{"formula": "SnHgSe2", "sg": "Cm", "xc": "PBE+D3(BJ)", "a [Å]": 11.74, "lattice parameter b [Å]": 4.118, "c-axis length [Å]": 4.634, "density ρ [g/cm^3]": 7.533, "mean nearest-neighbour (NN) spacing [Å]": 2.664, "cell angle beta (conventional cell) [degrees]": 110.1}
{"formula": "NbZr3O8", "sg": "Pmm2", "xc": "DFT-PBE", "a [Å]": 3.609, "lattice parameter b [Å]": 7.213, "c-axis length [Å]": 5.245}